a free-standing (100) film of 6 cation layers cut from polar orthorhombic (Pca21) Hf0.5Zr0.5O2, polar axis c, Hf and Zr in alternate planes, 1×2 cell, bare, doped with 1 N for O and 1 F for O per 51 Å² cell, dopants in the middle layers | LDA on r²SCAN+rVV10 geometries (remark: not checked against measurements; the doped film is only metastable) | solution energy of N taking up HF and NH₃ and giving off H₂O: 1.872 eV per N